DFT results

hydrogen interstitial (H_i) in amorphous In-Ti oxide with In:Ti = 5:1
functional: DD-PBE0
remark: a learned potential made the glass; leaves out levels buried in the valence band
standard deviation across sites of the occupied Kohn–Sham hydrogen level, in the -1 charge state: 0.17 eV

amorphous indium tin zinc oxide (In:Sn:Zn = 1:1:1 in atomic ratio) with interstitial hydrogen
functional: HSE06 (relaxed in HSE06)
remark: a learned potential made the glass; probably too shallow; leaves out levels buried in the valence band
standard deviation across sites of the occupied Kohn–Sham hydrogen level, in the -1 charge state: 0.19 eV